Computed values

We ran r²SCAN on TaSi3CGe3 (R3m) and found that its lowest optical phonon at the zone centre (negative if imaginary) is 50.26 cm⁻¹. We ran r²SCAN on Ca3Cd2Cu2As4 (P-3m1) (lattice fixed to that of Ca3Mg2Cu2As4) and found that its lowest optical phonon at the zone centre (negative if imaginary) is 50.39 cm⁻¹. We ran rVV10 on TlCl2Br (Cm) (at 3 GPa) and found that its lowest optical phonon at the zone centre (negative if imaginary) is 31.55 cm⁻¹. When indium niobate (P2/c) ([100]–[010] shear strain: +4.5%) is calculated with PBEsol, the lowest optical phonon at the zone centre (negative if imaginary) is 111.2 cm⁻¹. When MgZrIrIn (F-43m) (+1.5% (001) biaxial strain) is calculated with PET-OMat-S (machine-learned potential), the lowest optical phonon at the zone centre (negative if imaginary) is 122.1 cm⁻¹. We ran r²SCAN on PtZnC4N4 (P4_2/mcm) and found that its lowest optical phonon at the zone centre (negative if imaginary) is 37.00 cm⁻¹. We ran BEEF-vdW on ZrCo3B (Pm-3m) and found that its lowest optical phonon at the zone centre (negative if imaginary) is 122.3 cm⁻¹. We ran r²SCAN on ordered Ga0.625Al0.375Sb (R3m) and found that its lowest optical phonon at the zone centre (negative if imaginary) is 25.42 cm⁻¹, its mean lattice thermal conductivity at 300 K is 31.77 W/(m K), its lattice thermal conductivity across the c axis at 300 K is 35.47 W/(m K), its lattice thermal conductivity along the c axis at 300 K is 24.36 W/(m K) and its mean lattice thermal conductivity at 300 K with a single isotope of each element is 32.46 W/(m K). When titanium diselenide (Fd-3m) is calculated with HSE06, the lowest optical phonon at the zone centre (negative if imaginary) is -63.05 cm⁻¹. We ran PBEsol on Ba2LaBiO6 (C2/m) and found that its lowest optical phonon at the zone centre (negative if imaginary) is 58.82 cm⁻¹, its mean electronic relative permittivity is 4.965 and its long-wavelength refractive index (mean over directions) is 2.228. We ran r²SCAN on tetragonal silver indium sulfide ([100]–[001] shear strain: +4.5%) and found that its lowest optical phonon at the zone centre (negative if imaginary) is 32.29 cm⁻¹. When MnPd2PtO6 (Cmmm) (-0.75% (001) biaxial strain) is calculated with MACE-MPA-0 (machine-learned potential), the lowest optical phonon at the zone centre (negative if imaginary) is 111.1 cm⁻¹. When α-mercury sulfide is calculated with PBEsol, the lowest optical phonon at the zone centre (negative if imaginary) is 31.10 cm⁻¹. We ran HSE06 on ordered In0.4Sc0.6N (C2/m) and found that its lowest optical phonon at the zone centre (negative if imaginary) is 131.6 cm⁻¹. We ran PBEsol on NaGaAs (C2/m) (+3.38% shear strain between [001] and [010]) and found that its lowest optical phonon at the zone centre (negative if imaginary) is 76.98 cm⁻¹. We ran PBEsol on ScIn2N3 (Cmc21) and found that its lowest optical phonon at the zone centre (negative if imaginary) is 70.37 cm⁻¹.